When Ti6Ga2P in P-62m is calculated with DFT (r2SCAN), the Ti–P nearest-neighbor distance is 2.45 angstrom and the Ti–Ga nearest-neighbor distance is 2.63 angstrom.
When CrAmTeO6 in P-31c is calculated with r2SCAN+U, the Te–O nearest-neighbor distance is 1.93 angstrom, the Cr–O nearest-neighbor distance is 1.99 angstrom and the Am–O nearest-neighbor distance is 2.39 angstrom.
When ScRu2In in Cm is calculated with DFT (r2SCAN), the Ru–Ru nearest-neighbor distance is 2.67 angstrom, the Sc–Ru nearest-neighbor distance is 2.70 angstrom and the Ru–In nearest-neighbor distance is 2.74 angstrom.
When C16H12Cu2HgI4N2S in C2/c is calculated with r2SCAN+rVV10, the Hg–I nearest-neighbor distance is 2.83 angstrom.
When Li2BeGeSe4 in I-4 is calculated with DFT (r2SCAN), the Be–Se nearest-neighbor distance is 2.24 angstrom, the Ge–Se nearest-neighbor distance is 2.37 angstrom and the Li–Se nearest-neighbor distance is 2.54 angstrom.
We ran r2SCAN+U on Ba2Sr6MnTi7O24 in Cmm2 and found that its Mn–O nearest-neighbor distance is 1.91 angstrom, its Ti–O nearest-neighbor distance is 1.91 angstrom, its Sr–O nearest-neighbor distance is 2.71 angstrom and its Ba–O nearest-neighbor distance is 2.76 angstrom.
We ran r2SCAN+rVV10 on K2GaI5 in I4mm and found that its Ga–I nearest-neighbor distance is 2.56 angstrom and its K–I nearest-neighbor distance is 3.81 angstrom.
When ordered SrZr0.2Ti0.8O3 in Cmmm is calculated with DFT (r2SCAN), the Ti–O nearest-neighbor distance is 1.93 angstrom, the Zr–O nearest-neighbor distance is 1.99 angstrom and the Sr–O nearest-neighbor distance is 2.69 angstrom.
When Sc2RhCuIn4 in Amm2 is calculated with DFT (r2SCAN), the Cu–In nearest-neighbor distance is 2.65 angstrom, the Rh–In nearest-neighbor distance is 2.69 angstrom, the Sc–Rh nearest-neighbor distance is 2.86 angstrom and the Sc–Cu nearest-neighbor distance is 2.88 angstrom.
We ran DFT (r2SCAN) on TlCrGeS3 in P21/m and found that its Ge–S nearest-neighbor distance is 2.32 angstrom, its Cr–S nearest-neighbor distance is 2.38 angstrom and its Tl–S nearest-neighbor distance is 3.10 angstrom.
We ran DFT (r2SCAN) on Nd2Zn15Ge2 in R-3m and found that its Ge–Ge nearest-neighbor distance is 2.51 angstrom, its Zn–Zn nearest-neighbor distance is 2.56 angstrom and its Nd–Ge nearest-neighbor distance is 2.99 angstrom.
When BaIrZn3 in P4/nmm is calculated with DFT (r2SCAN), the Ir–Zn nearest-neighbor distance is 2.43 angstrom and the Ba–Zn nearest-neighbor distance is 3.44 angstrom.
When Ni2PdAsTe in P21/m is calculated with DFT (r2SCAN), the Ni–As nearest-neighbor distance is 2.30 angstrom, the Pd–As nearest-neighbor distance is 2.48 angstrom and the Ni–Te nearest-neighbor distance is 2.50 angstrom.
When LiTl2YbCl6 in P21/c is calculated with r2SCAN+rVV10, the Li–Cl nearest-neighbor distance is 2.54 angstrom, the Yb–Cl nearest-neighbor distance is 2.58 angstrom and the Tl–Cl nearest-neighbor distance is 3.21 angstrom.
We ran DFT (r2SCAN) on PdZnInGa in I4mm and found that its Pd–Ga nearest-neighbor distance is 2.60 angstrom, its Pd–Zn nearest-neighbor distance is 2.66 angstrom and its In–Ga nearest-neighbor distance is 2.70 angstrom.
When Mo2Fe3Ni in P63/mmc is calculated with DFT (r2SCAN), the Fe–Fe nearest-neighbor distance is 2.31 angstrom, the Fe–Ni nearest-neighbor distance is 2.41 angstrom and the Mo–Ni nearest-neighbor distance is 2.75 angstrom.
When BaRh2In in P63/mmc is calculated with DFT (r2SCAN), the Rh–In nearest-neighbor distance is 2.69 angstrom and the Ba–Rh nearest-neighbor distance is 2.97 angstrom.
When Mg14NbCu in P-6m2 is calculated with DFT (r2SCAN), the Mg–Mg nearest-neighbor distance is 2.98 angstrom, the Mg–Cu nearest-neighbor distance is 2.99 angstrom and the Mg–Nb nearest-neighbor distance is 3.05 angstrom.
When C17H15N2O3P in P-1 is calculated with r2SCAN+rVV10, the H–N nearest-neighbor distance is 1.02 angstrom, the C–H nearest-neighbor distance is 1.08 angstrom, the C–O nearest-neighbor distance is 1.23 angstrom, the C–C nearest-neighbor distance is 1.36 angstrom and the P–O nearest-neighbor distance is 1.49 angstrom.
We ran r2SCAN+rVV10 on Li2Pu2Br7 in P-1 and found that its Li–Br nearest-neighbor distance is 2.32 angstrom and its Pu–Br nearest-neighbor distance is 2.91 angstrom.
We ran DFT (r2SCAN) on ScTaFeCo in P4mm and found that its Ta–Fe nearest-neighbor distance is 2.57 angstrom, its Ta–Co nearest-neighbor distance is 2.63 angstrom and its Sc–Co nearest-neighbor distance is 2.79 angstrom.
When C6H15AgF6N3P in P-1 is calculated with r2SCAN+rVV10, the N–H nearest-neighbor distance is 1.02 angstrom, the C–H nearest-neighbor distance is 1.09 angstrom, the P–F nearest-neighbor distance is 1.61 angstrom and the Ag–N nearest-neighbor distance is 2.24 angstrom.
We ran DFT (r2SCAN) on Lu2Mn12P7 in P-6 and found that its Mn–P nearest-neighbor distance is 2.30 angstrom and its Lu–P nearest-neighbor distance is 2.83 angstrom.
We ran DFT (r2SCAN) on Cu2AuAl in Pmmn and found that its Cu–Cu nearest-neighbor distance is 2.57 angstrom, its Cu–Al nearest-neighbor distance is 2.61 angstrom and its Au–Al nearest-neighbor distance is 2.65 angstrom.